NiAu8In5 in Amm2
functional: DFT (PBEsol)
density of states within about 0.4 eV of the Fermi level: 0.336 states/eV per atom

Au2 In1 Sn1 in R-3m
functional: DFT-LDA
density of states within about 0.2 eV of the Fermi level: 0.415 states/eV per atom
mean Fermi velocity: 11.61 10⁵ m/s

Ga1 Mn2 Nb1 in Fm-3m, spins antiparallel between neighbouring (110) planes
functional: DFT (PBEsol)
density: 8.726 g/cm³
mean distance to the nearest neighbour: 2.564 Å

Ag1 In1 O8 S2 in C2/m
functional: MACE-MPA-0 (machine-learned potential)
formation energy: -1.4 eV per atom

Be5Fe in F-43m, no spin
functional: DFT (PBEsol)
volume: 8 Å³ per atom

Mg4 Pb4 S1 Se4 Te3 in P1
functional: r2SCAN meta-GGA
remark: doubtful
mean electron effective mass: 0.29 electron masses

Si2 Sn3 in R-3m, under 2 GPa
functional: PET-MAD-S 1.6 (machine-learned potential)
volume: 28 Å³ per atom

Mn1 Rh5 in Cmmm
functional: r2SCAN meta-GGA
formation energy: -0.1 eV per atom

Ba1 Lu1 Mn2 O6 in P4/mmm
functional: r2SCAN meta-GGA
remark: doubtful: it includes the strain energy of another functional's geometry
formation energy: -2.7 eV per atom

Co4 Ni1 Si9 W1 in R3m, uniaxial strain ∥ [1-100]: -3.6%
functional: r2SCAN meta-GGA
mean transverse strain: 1.120 %

Nb2 Pt1 S10 Sn2 in P-3m1
functional: r²SCAN+D3(BJ)
volume: 21 Å³ per atom

Hf1 Si4 Ti1 Zr4 in P4/m, (001) biaxial strain, ε∥ = +2%, ε⊥ = 0
functional: HSE03
theoretical band gap: 0.0 eV

In1 N5 Sc4 in I4/m, biaxial ε∥ = +1.5%, (001) plane
functional: r2SCAN meta-GGA
remark: doubtful
mean electron effective mass: 0.55 electron masses

In1 Sb2 Se1 in P-1
functional: r2SCAN meta-GGA
hole mass (harmonic mean over directions): 0.273 m_e

Ag1 Lu1 Si1 in P-62m, +2.25% [1-100]/[11-20] shear strain
functional: DFT (PBEsol)
density of states within about 0.2 eV of the Fermi level: 0.153 states/eV per atom
energy relative to the unstrained cell: 1.848 meV/atom
shear stress: 1.428 GPa

C2 N2 Te1 in Cmce
functional: r²SCAN+D3(BJ)
theoretical band gap: 3.4 eV

Ni1 O4 Sr3 in Pm-3m, using the Sr3PbO4 cell parameters
functional: DFT (PBEsol)
net magnetic moment: 0.2 μB per atom

ScZrNi4Al2 in P-6m2
functional: SevenNet-l3i5 (machine-learned potential)
volume: 15 Å³ per atom

Au1 In4 in I41/a
functional: MACE-MPA-0 (machine-learned potential)
shear modulus (Hill average): 8.43 GPa
Young's modulus (Hill average): 23.64 GPa
elastic constant C11: 55.95 GPa
elastic constant C12: 31.09 GPa
elastic constant C13: 32.77 GPa
elastic constant C33: 59.59 GPa

O in Cmcm
functional: DD-RSH-CAM
theoretical band gap: 2.5 eV

Ag3 Ga1 Sr1 in I4mm
functional: MACE-MPA-0 (machine-learned potential)
remark: doubtful: it relaxed to a cell whose proportions differ from the given one's by over 8%
bulk modulus: 45 GPa

Al4 Co5 Ge1 in P4/mmm
functional: DFT-LDA
remark: doubtful
volume: 11 Å³ per atom

N2 Nb1 V1 in Pmm2, uniaxial strain ∥ [010]: +0.5%
functional: DFT (PBEsol)
density of states within about 0.2 eV of the Fermi level: 0.136 states/eV per atom
energy relative to the unstrained cell: 0.375 meV/atom
uniaxial stress, positive in tension: 2.733 GPa

Mg1 Pt1 Rh6 in C2/m
functional: r2SCAN meta-GGA
shortest distance from Rh to its first shell of neighbours: 2.677 Å
longest distance from Rh to its first shell of neighbours: 2.753 Å

C6 Cs2 N6 Pt1 in P-31m
functional: DFT (PBEsol)
density: 2.659 g/cm³
mean distance to the nearest neighbour: 1.490 Å
lattice constant a: 8.111 Å
lattice constant c: 6.762 Å
mean distance from the Cs site to its 6 nearest neighbours: 3.170 Å

Al2 Ga2 In2 Se1 Te5 in Cm, uniaxial strain ∥ [010]: +3%
functional: HSE06+D3
volume: 32 Å³ per atom

C1 Ge1 La1 Zn2 in Cmcm, biaxial ε∥ = -0.8%, (001) plane
functional: MVS
density of states within about 0.2 eV of the Fermi level: 0.431 states/eV per atom

Mo1 Si4 Ti3 in Pm
functional: DFT-LDA
remark: doubtful: it includes the strain energy of another functional's geometry
formation energy: -0.7 eV per atom

Ag2 S1 in Cmcm
functional: HSE06 hybrid DFT
remark: doubtful: it relaxed to a cell whose proportions differ from the given one's by over 8%
bulk modulus: 24 GPa

Fe7 Pd1 in I4/mmm
functional: PBEsol+SOC
net magnetic moment: 2.4 μB per atom

C7H10O5 in P21, under 6 GPa
functional: HSE06+D3(BJ)
remark: doubtful
hole mass (harmonic mean over directions): 5.529 m_e

BaS in P63/mmc
functional: r²SCANh
theoretical smallest direct gap: 3.155 eV
measured: BaS (phase not stated): smallest direct gap = 3.94 eV (2 K, at X)